According to HSE06 ΔSCF on r²SCAN geometries, an O atom (of a hydroxyl; neighbours Zn at 1.99 Å (which has 5 O), Ga at 2.01 Å (5 O), Zn at 2.25 Å (4 O); H at 0.989 Å; 0.99 Å from the defect) at interstitial H (charge +1; as a hydroxyl; nearest metals Ga at 2.5 Å, Zn at 2.5 Å, Zn at 2.7 Å, Ga at 2.7 Å and Ga at 2.8 Å) in amorphous InGaZnO₄ (remark: a learned potential made the glass; includes a lasting rearrangement of the glass; without the cell's charged background, about 0.2 eV higher per unit of positive charge) has an O 1s binding energy relative to the average for oxygen in the defect-free film of 1.05 eV.
According to PBEsol ΔSCF on r²SCAN+rVV10 geometries, an O atom (in C6H19AlHfN3O2; bonded to Al and Hf) of the adsorbed product of the step Al-O-H* + Hf(NMe2)4 → Al-O-Hf(NMe2)3* + HNMe2 (earlier: AlMe3 monomer binds at O-H and loses Me as CH4, then H2O replaces the grafted group's Me with OH, releasing CH4 (twice)) on (101) face of alpha-cristobalite SiO₂ carrying 4.9 hydroxyls per square nanometre as single silanols (coverage 0.61 per nm²) (remark: not checked against measurements; the product may have lower forms) has an EB(O 1s) − EB(O 1s of O bonded to 2 H in gas-phase H₂O) of -3.84 eV.